Crystal	Space group	Method	Remark	Mixing energy relative to In₃Se₂S₂ and Al₃Se₂S₂ in the C2/m structure [meV/atom]
Al₂InSe₂S₂	Cm	PBEsol	doubtful: the cell and its end members may not have kept one structure	33.03